Simulation summary

[LDA] SnPb3S4 (Pm-3m) (remark: doubtful: the cell and its end members may not have kept one structure): mixing enthalpy with respect to Fm-3m PbS and Fm-3m SnS = 5.620 meV per atom